Calculated properties

the aqueous conversion of [Ni(C3H4N2)3(H2O)3]²⁺ (octahedral, triplet, ligand bound by 3 ring N, protonated at ring N ×3) to [Ni(C3H4N2)3(H2O)]²⁺ (square planar, singlet, ligand bound by 3 ring N, protonated at ring N ×3), balanced by liquid water; ligand, in any protonation state: imidazole
functional: PBE0-D3(BJ)/SMD//B3LYP-D4 with no outer waters
remark: not checked against measurements
standard Gibbs energy change at 25 °C: 62.3 kJ/mol

the aqueous conversion of [Ti(HPO4)2(OH)2(H2O)]²⁻ (distorted octahedral, singlet, ligand bound by 3 phosphoryl O, protonated at phosphoryl O ×2) to [Ti(HPO4)2(OH)2]²⁻ (octahedral, singlet, ligand bound by 4 phosphoryl O, protonated at phosphoryl O ×2), balanced by liquid water; ligand, in any protonation state: phosphate
functional: r2SCAN-D4/SMD//B3LYP-D4 with no outer waters
remark: not checked against measurements
standard Gibbs energy change at 25 °C: -5.8 kJ/mol

aqueous conversion of [Zr(C7H5O3)(OH)3(H2O)2] (octahedral, singlet, ligand bound by 1 carboxyl O, protonated at phenolic O) to [Zr(C7H5O3)(OH)3(H2O)3] (capped octahedral, singlet, ligand bound by 1 carboxyl O, protonated at phenolic O), balanced by liquid water; ligand, in any protonation state: salicylate
functional: ωB97M-V/SMD//B3LYP-D4 with 12 explicit outer waters and a learned potential's vibrations
remark: not checked against measurements; unsure by about 10 kJ/mol
standard Gibbs energy change at 25 °C: 36.0 kJ/mol

the aqueous conversion of [Mn(C2H3O2)(OH)(H2O)4] (distorted octahedral, sextet, ligand bound by 1 carboxyl O) to [Mn(C2H3O2)(OH)(H2O)2] (trigonal bipyramidal, sextet, ligand bound by 2 carboxyl O), balanced by liquid water; ligand, in any protonation state: acetate
functional: ωB97M-V/SMD//B3LYP-D4 with no outer waters
remark: not checked against measurements
standard Gibbs energy change at 25 °C: -9.0 kJ/mol

aqueous conversion of [In(C5H8NO2)(H2O)4]²⁺ (octahedral, singlet, ligand bound by 1 amine N and 1 carboxyl O) to [In(C5H9NO2)(OH)(H2O)5]²⁺ (pentagonal bipyramidal, singlet, ligand bound by 1 carboxyl O, protonated at amine N), balanced by liquid water; ligand, in any protonation state: L-prolinate
functional: PBE0-D3(BJ)/SMD//B3LYP-D4 with no outer waters
remark: not checked against measurements
standard Gibbs energy change at 25 °C: 27.6 kJ/mol

aqueous conversion of [Hf(C6H5O)(OH)(H2O)6]²⁺ (dodecahedral, singlet, ligand bound by 1 phenolic O) to [Hf(C6H5O)(OH)(H2O)5]²⁺ (pentagonal bipyramidal, singlet, ligand bound by 1 phenolic O), balanced by liquid water; ligand, in any protonation state: phenolate
functional: LC-ωPBE-D3(BJ)/SMD//B3LYP-D4 with no outer waters
remark: not checked against measurements
standard Gibbs energy change at 25 °C: 3.3 kJ/mol

aqueous conversion of [Co(C10H8N2)(H2O)4]²⁺ (octahedral, quartet, ligand bound by 2 ring N) to [Co(C10H8N2)(H2O)3]²⁺ (trigonal bipyramidal, quartet, ligand bound by 2 ring N), balanced by liquid water; ligand, in any protonation state: 2,2′-bipyridine
functional: r2SCAN-D4/SMD//B3LYP-D4 with no outer waters
remark: not checked against measurements
standard Gibbs energy change at 25 °C: 12.7 kJ/mol

the aqueous conversion of [La(C3H2O4)(OH)(H2O)6] (distorted dodecahedral, singlet, ligand bound by 1 carboxyl O) to [La(C3H2O4)(OH)(H2O)3] (octahedral, singlet, ligand bound by 2 carboxyl O), balanced by liquid water; ligand, in any protonation state: malonate
functional: LC-ωPBE-D3(BJ)/SMD//B3LYP-D4 with no outer waters
remark: not checked against measurements
standard Gibbs energy change at 25 °C: -15.0 kJ/mol

aqueous conversion of [WO2(C2H3O2)(OH)(H2O)2] (distorted octahedral, singlet, ligand bound by 1 carboxyl O) to [WO2(C2H3O2)(OH)(H2O)] (octahedral, singlet, ligand bound by 2 carboxyl O), balanced by liquid water; ligand, in any protonation state: acetate
functional: r2SCAN-D4/SMD//B3LYP-D4 with no outer waters
remark: not checked against measurements
standard Gibbs energy change at 25 °C: -0.7 kJ/mol

aqueous conversion of [Ce(C2H3O3)(H2O)7]²⁺ (dodecahedral, doublet, ligand bound by 1 carboxyl O, protonated at alcohol O) to [Ce(C2H3O3)(H2O)6]²⁺ (dodecahedral, doublet, ligand bound by 1 alcohol OH and 1 carboxyl O, protonated at coordinated alcohol O), balanced by liquid water; ligand, in any protonation state: glycolate
functional: PBE0-D3(BJ)/SMD//B3LYP-D4 with no outer waters
remark: not checked against measurements
standard Gibbs energy change at 25 °C: -5.2 kJ/mol

aqueous conversion of [Bi(C3H4N2)2(H2O)6]³⁺ (dodecahedral, singlet, ligand bound by 2 ring N, protonated at ring N ×2) to [Bi(C3H4N2)2(H2O)4]³⁺ (pentagonal pyramidal, singlet, ligand bound by 2 ring N, protonated at ring N ×2), balanced by liquid water; ligand, in any protonation state: imidazole
functional: r2SCAN-D4/SMD//B3LYP-D4 with no outer waters
remark: not checked against measurements
standard Gibbs energy change at 25 °C: 2.5 kJ/mol

aqueous conversion of [BaF(OH)(H2O)4] (roughly pentagonal pyramidal, singlet) to [BaF(OH)(H2O)3] (trigonal bipyramidal, singlet), atom balance closed with H2O(liq)
functional: LC-ωPBE-D3(BJ)/SMD//B3LYP-D4 with no outer waters
remark: not checked against measurements
standard Gibbs energy change at 25 °C: 2.7 kJ/mol

aqueous conversion of [La(C2O4)(OH)(H2O)5] (distorted dodecahedral, singlet, ligand bound by 2 carboxyl O) to [La(C2O4)(OH)(H2O)4] (pentagonal bipyramidal, singlet, ligand bound by 2 carboxyl O), balanced by liquid water; ligand, in any protonation state: oxalate
functional: ωB97M-V/SMD//B3LYP-D4 with no outer waters
remark: not checked against measurements
standard Gibbs energy change at 25 °C: -6.6 kJ/mol

the aqueous conversion of [MoO(C2H6O7P2)(OH)(H2O)2] (distorted octahedral, doublet, ligand bound by 2 phosphoryl O, protonated at alcohol O and phosphoryl O ×2) to [MoO(C2H6O7P2)(OH)(H2O)] (trigonal bipyramidal, doublet, ligand bound by 2 phosphoryl O, protonated at alcohol O and phosphoryl O ×2), balanced by liquid water; ligand, in any protonation state: 1-hydroxyethane-1,1-diphosphonate
functional: PBE0-D3(BJ)/SMD//B3LYP-D4 with no outer waters
remark: not checked against measurements
standard Gibbs energy change at 25 °C: -16.6 kJ/mol

aqueous conversion of [TiO(H3SiO4)2(OH)2]²⁻ (distorted square pyramidal, singlet, ligand bound by 2 O, protonated at O ×6) to [Ti(H3SiO4)2(OH)4]²⁻ (octahedral, singlet, ligand bound by 2 O, protonated at O ×6), balanced by liquid water; ligand, in any protonation state: silicate
functional: r2SCAN-D4/SMD//B3LYP-D4 with no outer waters
remark: not checked against measurements
standard Gibbs energy change at 25 °C: 3.3 kJ/mol

the aqueous conversion of [WO2(C2H2O3)(OH)]⁻ (distorted square pyramidal, singlet, ligand bound by 1 alcohol O and 1 carboxyl O) to [WO2(C2H2O3)(OH)(H2O)]⁻ (octahedral, singlet, ligand bound by 1 alcohol O and 1 carboxyl O), balanced by liquid water; ligand, in any protonation state: glycolate
functional: ωB97M-V/SMD//B3LYP-D4 with no outer waters
remark: not checked against measurements
standard Gibbs energy change at 25 °C: 14.1 kJ/mol

the aqueous conversion of [Cd(C4H4O6)(H2O)5] (capped trigonal prismatic, singlet, ligand bound by 1 alcohol OH and 1 carboxyl O, protonated at alcohol O and coordinated alcohol O) to [Cd(C4H4O6)(H2O)4] (octahedral, singlet, ligand bound by 2 carboxyl O, protonated at alcohol O ×2), balanced by liquid water; ligand, in any protonation state: L-tartrate
functional: ωB97M-V/SMD//B3LYP-D4 with 12 explicit outer waters and a learned potential's vibrations
remark: not checked against measurements; unsure by about 10 kJ/mol
standard Gibbs energy change at 25 °C: 17.0 kJ/mol

aqueous conversion of [TiF(OH)3(H2O)2]⁻ (distorted octahedral, doublet) to [TiF(OH)3(H2O)]⁻ (trigonal bipyramidal, doublet), atom balance closed with H2O(liq)
functional: LC-ωPBE-D3(BJ)/SMD//B3LYP-D4 with no outer waters
remark: not checked against measurements
standard Gibbs energy change at 25 °C: -4.0 kJ/mol

aqueous conversion of [Ce(C5H7O2)(OH)(H2O)6]²⁺ (tricapped trigonal prismatic, singlet, ligand bound by 2 carbonyl O) to [Ce(C5H7O2)(OH)(H2O)4]²⁺ (capped trigonal prismatic, singlet, ligand bound by 2 carbonyl O), balanced by liquid water; ligand, in any protonation state: acetylacetonate
functional: LC-ωPBE-D3(BJ)/SMD//B3LYP-D4 with no outer waters
remark: not checked against measurements
standard Gibbs energy change at 25 °C: -18.3 kJ/mol

aqueous conversion of [Ag(C2O4)2]³⁻ (roughly T-shaped, singlet, ligand bound by 3 carboxyl O) to [Ag(C2O4)2]³⁻ (tetrahedral, singlet, ligand bound by 4 carboxyl O), ligand, in any protonation state: oxalate
functional: PBE0-D3(BJ)/SMD//B3LYP-D4 with no outer waters
remark: not checked against measurements
standard Gibbs energy change at 25 °C: 3.1 kJ/mol

aqueous conversion of [Bi(CH3N5)2(OH)2(H2O)]⁺ (roughly square pyramidal, singlet, ligand bound by 2 ring N, protonated at ring N ×2) to [Bi(CH2N5)(CH3N5)(OH)(H2O)3]⁺ (octahedral, singlet, ligand bound by 2 ring N, protonated at ring N), balanced by liquid water; ligand, in any protonation state: 5-aminotetrazolate
functional: PBE0-D3(BJ)/SMD//B3LYP-D4 with no outer waters
remark: not checked against measurements
standard Gibbs energy change at 25 °C: 13.4 kJ/mol

the aqueous conversion of [TeO(H2PO4)2(OH)3]⁻ (octahedral, singlet, ligand bound by 2 phosphoryl O, protonated at phosphoryl O ×4) to [Te(HPO4)(H2PO4)(OH)4]⁻ (octahedral, singlet, ligand bound by 2 phosphoryl O, protonated at phosphoryl O ×3), balanced by liquid water; ligand, in any protonation state: phosphate
functional: LC-ωPBE-D3(BJ)/SMD//B3LYP-D4 with no outer waters
remark: not checked against measurements
standard Gibbs energy change at 25 °C: 3.8 kJ/mol

aqueous conversion of [Pb(C2H7O7P2)(H2O)4]⁺ (distorted pentagonal pyramidal, singlet, ligand bound by 2 phosphoryl O, protonated at alcohol O and phosphoryl O ×3) to [Pb(C2H7O7P2)(H2O)2]⁺ (seesaw, singlet, ligand bound by 2 phosphoryl O, protonated at alcohol O and phosphoryl O ×3), balanced by liquid water; ligand, in any protonation state: 1-hydroxyethane-1,1-diphosphonate
functional: LC-ωPBE-D3(BJ)/SMD//B3LYP-D4 with no outer waters
remark: not checked against measurements
standard Gibbs energy change at 25 °C: -16.8 kJ/mol

the aqueous conversion of [Sn(C2H3O2)(OH)4(H2O)]⁻ (octahedral, singlet, ligand bound by 1 carboxyl O) to [Sn(C2H3O2)(OH)4]⁻ (octahedral, singlet, ligand bound by 2 carboxyl O), balanced by liquid water; ligand, in any protonation state: acetate
functional: ωB97M-V/SMD//B3LYP-D4 with no outer waters
remark: not checked against measurements
standard Gibbs energy change at 25 °C: -11.2 kJ/mol